Al2C2NbTi3 in P3m1, nitrogen substituting for carbon (N_C) (next to 6 Ti), 1 of 8 replaced / PET-OMAD-S (machine-learned potential) / substitution energy: -2.3 eV
CoO4Pt2Zn in P2/m, nitrogen substituting for oxygen (N_O) (next to 1 Co, 1 Pt and 2 Zn), 1 of 16 replaced / WC (remark: doubtful: it includes the strain energy of another functional's geometry) / substitution energy: 2.4 eV
ordered W0.5Mo0.5Se2 in P-6m2, tantalum substituting for tungsten (Ta_W), 1 of 4 replaced / PET-OMat-S+D3(BJ) (machine-learned potential) / substitution energy: -0.9 eV
Cu3Se2 in Cmm2, bromine substituting for selenium (Br_Se) (8-fold site), 1 of 12 replaced / PET-OMAD-S (machine-learned potential) / substitution energy: 0.1 eV
In3GaN4 in P3m1, Mg substituting for Ga, 1 in 4 / PET-OMAD-S (machine-learned potential) / substitution energy: 0.0 eV
CdBr2, Ga substituting for Cd in a sheet, 1 in 12 / r²SCAN / substitution energy: 1.5 eV
Hf2N5Ti2Zr in C2/m, tin substituting for titanium (Sn_Ti), 1 of 6 replaced / PBEsol / substitution energy: 6.1 eV
AlIn2O6Sc in R3, zinc substituting for aluminum (Zn_Al), 1 of 4 replaced / SevenNet-0 (machine-learned potential) / substitution energy: 4.9 eV